Calculations on Ge at the N position (Ge_N) in α-gallium nitride (charge +2, spin 3/2, about C3v symmetry, nucleus: Ga with 3 N at 1.90 Å and 1 Ge at 2.41 Å, 2.41 Å from the atom with the most spin) with r2SCAN on HSE06 geometries (remark: the isotropic part lacks core polarization; in a test radical the isotropic part was over 25% off the all-electron value) yield an A_iso(⁶⁹Ga) of -58.5 MHz and an axial hyperfine coupling constant b of ⁶⁹Ga (with A∥ = a + 2b) of 14.8 MHz.